Computed values

When hexagonal YMgZn$_2$ (#194) is calculated with DFT-r2SCAN, the 4d orbital population per Y atom (occupied states) is 3.0, the Y 4d-band center vs. E$_F$ (occupied states) is -1.98 eV, the 3d orbital population per Zn atom (occupied states) is 10 and the Zn 3d-band center vs. E$_F$ (occupied states) is -7.56 eV.
We ran r2SCAN+U on cubic Rb$_2$CoF$_6$ (#225) and found that its 4p orbital population per Rb atom (occupied states) is 6.0, its normalized first moment of the occupied Rb 4p projected density of states about the VBM is -6.76 eV, its 3d orbital population per Co atom (occupied states) is 6.7, its normalized first moment of the occupied Co 3d projected density of states about the VBM is -3.26 eV, its 2p orbital population per F atom (occupied states) is 5.6 and its normalized first moment of the occupied F 2p projected density of states about the VBM is -1.83 eV.
We ran DFT-r2SCAN on monoclinic Rh$_3$Zn (#12) and found that its 4d orbital population per Rh atom (occupied states) is 8.3, its Rh 4d-band center vs. E$_F$ (occupied states) is -2.79 eV, its 3d orbital population per Zn atom (occupied states) is 10 and its Zn 3d-band center vs. E$_F$ (occupied states) is -7.14 eV.
When tetragonal Y$_2$VZnN (#123) is calculated with DFT-r2SCAN, the 2p orbital population per N atom (occupied states) is 4.2 and the N 2p-band center vs. E$_F$ (occupied states) is -4.66 eV.
When Rb2EuF6 (P-3m1) is calculated with DFT-r2SCAN, the 4p orbital population per Rb atom (occupied states) is 6.0, the normalized first moment of the occupied Rb 4p projected density of states about the VBM is -6.88 eV, the 5d orbital population per Eu atom (occupied states) is 1.1, the normalized first moment of the occupied Eu 5d projected density of states about the VBM is -2.13 eV, the 4f orbital population per Eu atom (occupied states) is 5.9 and the normalized first moment of the occupied Eu 4f projected density of states about the VBM is -1.51 eV.
We ran r2SCAN+rVV10 on trigonal Ba$_3$Te$_2$Se (#164) and found that its 5p orbital population per Ba atom (occupied states) is 6.0, its normalized first moment of the occupied Ba 5p projected density of states about the VBM is -12.45 eV, its 5s orbital population per Te atom (occupied states) is 1.9, its normalized first moment of the occupied Te 5s projected density of states about the VBM is -9.22 eV, its 5p orbital population per Te atom (occupied states) is 5.4 and its normalized first moment of the occupied Te 5p projected density of states about the VBM is -0.90 eV.
We ran r2SCAN+U on La4Mn6O19 (I23) and found that its 5d orbital population per La atom (occupied states) is 1.1, its La 5d-band center vs. E$_F$ (occupied states) is -2.57 eV, its 4f orbital population per La atom (occupied states) is 0.2, its La 4f-band center vs. E$_F$ (occupied states) is -1.67 eV, its 3d orbital population per Mn atom (occupied states) is 4.8 and its Mn 3d-band center vs. E$_F$ (occupied states) is -3.82 eV.
When Ba6SbTe2I3 (C2/m) is calculated with r2SCAN+rVV10, the 5s orbital population per Te atom (occupied states) is 1.8, the Te 5s-band center vs. E$_F$ (occupied states) is -11.80 eV, the 5p orbital population per Te atom (occupied states) is 5.4, the Te 5p-band center vs. E$_F$ (occupied states) is -3.56 eV, the 5p orbital population per I atom (occupied states) is 5.7 and the I 5p-band center vs. E$_F$ (occupied states) is -5.53 eV.
When tetragonal La$_2$ScRh$_3$Sb$_4$ (#115) is calculated with DFT-r2SCAN, the 4d orbital population per Rh atom (occupied states) is 8.5, the Rh 4d-band center vs. E$_F$ (occupied states) is -2.51 eV, the 5s orbital population per Sb atom (occupied states) is 1.5, the Sb 5s-band center vs. E$_F$ (occupied states) is -10.07 eV, the 5p orbital population per Sb atom (occupied states) is 3.4 and the Sb 5p-band center vs. E$_F$ (occupied states) is -3.55 eV.
When Cs4NaHf3H2F19 (P21/m) is calculated with DFT-r2SCAN, the 2p orbital population per F atom (occupied states) is 5.6 and the normalized first moment of the occupied F 2p projected density of states about the VBM is -1.41 eV.
We ran DFT-r2SCAN on rhombohedral CePaN$_2$ (#166) and found that its 5f orbital population per Pa atom (occupied states) is 1.5, its Pa 5f-band center vs. E$_F$ (occupied states) is -2.20 eV, its 2p orbital population per N atom (occupied states) is 3.8 and its N 2p-band center vs. E$_F$ (occupied states) is -3.77 eV.
We ran DFT-r2SCAN on triclinic YZn$_2$Ga$_3$ (#2) and found that its 4d orbital population per Y atom (occupied states) is 2.1, its Y 4d-band center vs. E$_F$ (occupied states) is -2.40 eV, its 3d orbital population per Zn atom (occupied states) is 9.9, its Zn 3d-band center vs. E$_F$ (occupied states) is -7.74 eV, its 4s orbital population per Ga atom (occupied states) is 1.2 and its Ga 4s-band center vs. E$_F$ (occupied states) is -6.72 eV.
We ran DFT-r2SCAN on orthorhombic Pd$_{14}$PtZn (#38) and found that its 4d orbital population per Pd atom (occupied states) is 9.3, its Pd 4d-band center vs. E$_F$ (occupied states) is -2.59 eV, its 5d orbital population per Pt atom (occupied states) is 9.0, its Pt 5d-band center vs. E$_F$ (occupied states) is -3.02 eV, its 3d orbital population per Zn atom (occupied states) is 10 and its Zn 3d-band center vs. E$_F$ (occupied states) is -6.97 eV.
When hexagonal V$_6$Ge$_2$P (#189) is calculated with DFT-r2SCAN, the 3d orbital population per V atom (occupied states) is 4.0, the V 3d-band center vs. E$_F$ (occupied states) is -1.80 eV, the 4s orbital population per Ge atom (occupied states) is 1.4, the Ge 4s-band center vs. E$_F$ (occupied states) is -9.57 eV, the 4p orbital population per Ge atom (occupied states) is 3.2 and the Ge 4p-band center vs. E$_F$ (occupied states) is -3.61 eV.
When tetragonal ordered LaCu$_2$In$_{0.5}$Ga$_{1.5}$ (#115) is calculated with DFT-r2SCAN, the 5d orbital population per La atom (occupied states) is 2.2, the La 5d-band center vs. E$_F$ (occupied states) is -2.22 eV, the 4f orbital population per La atom (occupied states) is 0.1, the La 4f-band center vs. E$_F$ (occupied states) is -1.68 eV, the 3d orbital population per Cu atom (occupied states) is 9.7 and the Cu 3d-band center vs. E$_F$ (occupied states) is -3.16 eV.
When CsSrNp2O7 (C2/m) is calculated with r2SCAN+U, the 2p orbital population per O atom (occupied states) is 4.6 and the normalized first moment of the occupied O 2p projected density of states about the VBM is -3.03 eV.